DFT results

triclinic BiSnGeO5 (P1, no. 1) by r2SCAN+rVV10 -> computed VBM–CBM gap 1.41 eV
cubic Mg6HgO8 (Fm-3m, no. 225) by HSE06 hybrid DFT -> computed smallest direct gap 1.61 eV
monoclinic Zn3AlSb3 (C2, no. 5) by r2SCAN+rVV10 -> magnetic moment per atom 0.00 μB/atom
cubic Ti3FeN (Pm-3m, no. 221) by r2SCAN meta-GGA -> shear modulus μ 111 GPa, Young's modulus E 276 GPa
monoclinic BeAl2S4 (Pc, no. 7) by r2SCANh -> computed smallest direct gap 4.75 eV, D_calc 2.35 g/cm³, energy above the convex hull of competing phases 9 meV atom⁻¹
rhombohedral K3PbTi2(CN2)6 (R3, no. 146) by r2SCAN meta-GGA (remark: the magnetic order is undecided) -> magnetic moment per atom 0.04 μB/atom
tetragonal MnPd4Te (I4/mmm, no. 139) by r2SCAN meta-GGA -> formation energy from the elements -0.31 eV atom⁻¹
monoclinic La2YRhO6 (P21/c, no. 14) by r2SCAN+rVV10 -> average volume per atom 13.2 A^3/atom
rhombohedral KBiScRuO6 (R3, no. 146) by HSE06 hybrid DFT -> largest local moment 1.58 μ_B, saturation magnetisation μ_0M_s 0.00 T, FM stabilisation energy against the most favourable competing order -35 meV per magnetic atom
tetragonal Pb2F3 (P4/nmm, no. 129) by r2SCAN+rVV10 -> average volume per atom 18.3 A^3/atom
GaGe2 (P-3m1) by r2SCAN meta-GGA -> magnetic moment per atom 0.00 μB/atom
orthorhombic NaRaP (Pnma, no. 62) by r2SCAN meta-GGA -> relative energy of the half-Heusler phase 59 meV atom⁻¹
tetragonal MnZrGeN3 (P4/nmm, no. 129) by r2SCAN meta-GGA -> formation energy from the elements -0.56 eV atom⁻¹
tetragonal Cr2CoGa2 (I4/mmm, no. 139) by BEEF-vdW -> formation energy from the elements -0.09 eV atom⁻¹
Ga2AlSbTe6 (P-1) by r2SCAN+rVV10 -> D_calc 5.34 g/cm³, energy above the convex hull of competing phases 49 meV atom⁻¹, atomisation energy per atom 3.07 eV atom⁻¹
AcInTeSe (I-4m2) by optB86b-vdW -> average volume per atom 35.4 A^3/atom